First-principles data

compound & space group & case & functional & remark & result \\
\hline
chalcopyrite copper gallium selenide & - & Ni-on-Ga substitution (Ni_Ga), 1 out of 10 & PBE0 & doubtful: differences from other cells or methods may come from unequal k-meshes, smearings or other settings & total magnetic moment per cell 3 μB \\
Sc4Mn4SiGe3 & #6 & - & DFT-HSE06 & not the ground state & computed bandgap energy 0.00 eV \\
Mg2CdZnO4 & #8 & (010) surface, 8.3 Å slab & DFT-r2SCAN & - & specific surface energy 1.19 J/m^2 \\
Nb2CuSn & #123 & neutral Sn vacancy defect (Vac_Sn), 32-atom simulation cell, with respect to the elemental phases & PBEsol+SOC & doubtful: it includes the strain energy of another functional's geometry & formation enthalpy 3.66 eV \\